At the PBE level, Ba2ScIrO6 (space group Fm-3m, no. 225) shows a site magnetic moment (max.) of 0.80 Bohr magnetons, a volume magnetization μ_0M of 0.17 T, a spin polarization ratio at the Fermi energy (absolute value) of 84 % and a FM stabilisation energy against the most favourable competing order of 5 meV per magnetic atom.

At the r2SCAN level, ScFe2Ge2 (space group Pbcm, no. 57) shows a calculated band gap of 0.1 eV.